formula; space group; theory; remark; result
PbSr3Cl8; I4/mmm; r2SCAN+rVV10; -; "field gradient Vzz (Pb) 0.093 ×10²¹ V/m²; field gradient's asymmetry (Pb) 0.00; field gradient Vzz (Cl) 1.91 ×10²¹ V/m²; field gradient's asymmetry (Cl) 0.01; quadrupole coupling size (Cl) 3.77 MHz; highest NQR line (Cl) 1.88 MHz"
NaFeSe2O6; Pnma; r2SCAN+U; -; "electrons per atom (filled shells, Fe 3d) 5.6; band centre from the valence band top (filled shells, Fe 3d) -5.86 eV; electrons per atom (filled shells, Se 4p) 2.1; band centre from the valence band top (filled shells, Se 4p) -4.89 eV; electrons per atom (filled shells, O 2p) 5.0; band centre from the valence band top (filled shells, O 2p) -2.77 eV"
IrNi2Sr2; C2/c; DFT-r2SCAN; -; mean interband ε2 from 800 to 2500 nm 27
NpI2F; R3m; r2SCAN+rVV10 shifted to the HSE06 gap; -; "onset of direct absorption at 1 per μm 2.93 eV; computed onset above band gap 0.01 eV; onset of direct absorption at 10 per μm 3.08 eV; direct absorption at 589 nm 0.00 per μm; efficiency of an ideal solar cell 0.5 μm thick by direct absorption 5.1 %"
Mo2W3Ta3; Immm; DFT-r2SCAN; -; "colour CIELAB (L*) 80; colour CIELAB (a*) 2; colour CIELAB (b*) 1; colour CIELAB (C*) 2"
NiPd6Ga; Cmmm; DFT-r2SCAN; metallic, and in good metals electrons carry most of the heat; "bulk over shear modulus 3.49; longitudinal sound speed 4.60 km/s; transverse sound speed 2.10 km/s; mean sound speed 2.36 km/s; Debye temperature 289 K; minimum lattice thermal conductivity 0.82 W/(m K)"
ZnRh2B2; I4/mmm; DFT-r2SCAN; metallic, and in good metals electrons carry most of the heat; "electronic thermal conductivity by Wiedemann Franz at 300 K 63 W/(m K); bulk over shear modulus 2.09; longitudinal sound speed 6.26 km/s; transverse sound speed 3.38 km/s; mean sound speed 3.78 km/s; Debye temperature 508 K; minimum lattice thermal conductivity 1.5 W/(m K)"
Ba5ZnAl5; P-6m2; DFT-r2SCAN; -; volume 32.6 Å³/atom
TiAuGa; Immm; DFT-r2SCAN; -; "states at the Fermi level per eV per atom of its element (Ti 3d) 0.98; states at the Fermi level per eV per atom of its element (Au 5d) 0.086; states at the Fermi level per eV per atom of its element (Ga 4s) 0.014; states at the Fermi level per eV per atom of its element (Ga 4p) 0.16"
Zr3Mg2Sc3; Immm; DFT-r2SCAN; -; volume 23.5 Å³/atom
InAgCuSc; F-43m; DFT-r2SCAN; metallic, and in good metals electrons carry most of the heat; "electronic thermal conductivity by Wiedemann Franz at 300 K 42 W/(m K); bulk over shear modulus 2.79; longitudinal sound speed 4.39 km/s; transverse sound speed 2.16 km/s; mean sound speed 2.43 km/s; Debye temperature 278 K; minimum lattice thermal conductivity 0.71 W/(m K)"
CdBaP; C2/m; r2SCAN + spin-orbit coupling; -; "valence spin splitting 0.00 meV; valence spin splitting coefficient α 0.00 eV Å; conduction spin splitting 0.00 meV; conduction spin splitting coefficient α 0.00 eV Å"
KCN; Pmmn; DFT-r2SCAN; -; "mean Bader basin volume (K) 21.8 Å³; mean Bader basin volume (C) 19.9 Å³; mean Bader basin volume (N) 24.6 Å³"
Al2FeTi4O; P-3m1; DFT-r2SCAN; -; "magnetisation 0.12 T; spin polarisation at Fermi level 10 %"
SnAlZr4N2; P-6m2; DFT-r2SCAN; metallic, and in good metals electrons carry most of the heat; "bulk over shear modulus 1.63; longitudinal sound speed 6.43 km/s; transverse sound speed 3.74 km/s; mean sound speed 4.14 km/s; Debye temperature 482 K; minimum lattice thermal conductivity 1.2 W/(m K)"
C20H26CuN4O8; P-1; r2SCAN+rVV10; -; "energy above hull 241 meV/atom; cohesive energy 4.71 eV/atom; density 1.62 g/cm³"